First-principles data

With r2SCAN+rVV10 and r2SCAN, we obtain for NH3 (P213) an average ħω_LO of 75 meV.

Calculations on BaS2 (No. 71) with r2SCAN+rVV10 and r2SCAN yield an average ħω_LO of 24 meV.

With r2SCAN+rVV10 and r2SCAN, we obtain for Bi3InS6 (No. 160) an average ħω_LO of 28 meV.

With r²SCAN, we obtain for normal spinel Mg2O4Ti (No. 227) an average ħω_LO of 91 meV.

With r2SCAN+rVV10 and r2SCAN, we obtain for SbSiTe3 (No. 148) an average ħω_LO of 17 meV.

With r²SCAN, we obtain for perovskite HfS3Sr (No. 62) an average ħω_LO of 36 meV.

Calculations on Ag2BaF2Se2Sr (No. 99) with r²SCAN yield an average ħω_LO of 25 meV.

Calculations on AgCu2Se4Ta (No. 111) with r2SCAN+rVV10 and r2SCAN yield an average ħω_LO of 25 meV.

With r²SCAN, we obtain for Ca2La2MgO12Ti3 (No. 1) an average ħω_LO of 75 meV.

Calculations on InSSb (No. 8) with r2SCAN+rVV10 and r2SCAN yield an average ħω_LO of 25 meV.

Calculations on MoS4Se4W3 (No. 187) with r2SCAN+rVV10 and r2SCAN yield an average ħω_LO of 36 meV.

With r²SCAN, we obtain for O5TeZr (No. 15) an average ħω_LO of 76 meV.

Calculations on Mg(NH3)2Br2 (Pnma) with r2SCAN+rVV10 and r2SCAN yield an average ħω_LO of 35 meV.

With r2SCAN+rVV10 and r2SCAN, we obtain for Ag2CdS4Sn (No. 121) an average ħω_LO of 32 meV.

Calculations on Bi2CaSe4 (No. 166) with r2SCAN+rVV10 and r2SCAN yield an average ħω_LO of 19 meV.

With r²SCAN, we obtain for In2SnTeO8 (Cmmm) an average ħω_LO of 63 meV.

With r2SCAN+rVV10 and r2SCAN, we obtain for AsPSr2Zn (No. 36) an average ħω_LO of 26 meV.

With r²SCAN, we obtain for BaLa2O4 (No. 227) an average ħω_LO of 57 meV.

With r2SCAN+rVV10 and r2SCAN, we obtain for SeSi (No. 36) an average ħω_LO of 16 meV.

With r2SCAN+rVV10 and r2SCAN, we obtain for HfSe3Sn (No. 62) an average ħω_LO of 20 meV.

Calculations on CdMg2O4Zn (No. 121) with r²SCAN yield an average ħω_LO of 71 meV.

With r²SCAN, we obtain for Mg3P2 (No. 206) an average ħω_LO of 48 meV.

Calculations on BiScSe3 (No. 11) with r2SCAN+rVV10 and r2SCAN yield an average ħω_LO of 22 meV.

Calculations on GeRuSe (Pmn21) with r²SCAN yield an average ħω_LO of 30 meV.